Simulation summary

Crystal	System	Method	Remark	Result
interstitial H near the interface of SiO2 on Si0.5Ge0.5(001) strained to Si	5.4 Å into the amorphous SiO2 from interface 1, bonded to 1 O at charge +1, bonded to 1 Si at charge -1	HSE06	one site in one model; one charge is only metastable; its depth differs with its charge; this method missed its lab check	(+1/0) charge transition level above the VBM of Si0.5Ge0.5 0.96 eV; CTL (+1/0) depth below the Si0.5Ge0.5 CBM -0.23 eV; ε(+1/0) − E_VBM, a-SiO2 5.28 eV; depth of the (+1/0) defect level below the conduction band edge of amorphous SiO2 2.19 eV; (0/-1) charge transition level above the VBM of Si0.5Ge0.5 -0.09 eV; CTL (0/-1) depth below the Si0.5Ge0.5 CBM 0.83 eV
V_Ge near the interface of Si0.5Ge0.5 grown pseudomorphically on Si(001)	7.7 Å into the Si0.5Ge0.5 from interface 1, at a site bonded to 3 Ge + 1 Si	r2SCAN	one site in one model; a nearby site is lower; a lower state of another sort isn't counted; the same calculation in HSE06 missed its lab check	(0/-1) charge transition level above the VBM of Si0.5Ge0.5 0.10 eV